[PBEsol+DMFT] SnIn2Ni6Sb (space group Pmm2): long-time d-shell moment in the paramagnet (maximum over sites) = 0.089 μB, instantaneous d-shell moment (maximum over sites) = 0.989 μB
[GGA-PBEsol] Au4Y4SiGe3 (space group Cm): E_form = -0.91 eV per atom
[HSE] In7GaSe5S3, sheet (remark: doubtful): VBM depth below vacuum = 6.46 eV
[GGA-PBEsol] Ca3Ga2Ge2 (space group Immm), (100) surface, 10.1 Å film: DOS within ~0.2 eV of EF = 0.750 states/eV per atom
[HISS] Cu3Gd3Sb4 (space group I-43d), substitutional Si impurity at the Sb site (SiSb), 1 out of 16 (remark: doubtful): computed widest DOS gap near the Fermi level EF = 0.392 eV
[HSEsol] ordered Rb0.5K0.5N3 (space group I422): electron band mass = 1.05 m_0
[r2SCAN+rVV10] Ni4Co (space group I4/m), (001) surface, 5.2 Å thick layer: surface formation energy = 2.87 J/m2
[HSE] Zn3Mg4 (space group P6_3/m), (0001) surface, 9.2 Å thick layer: work function = 3.86 eV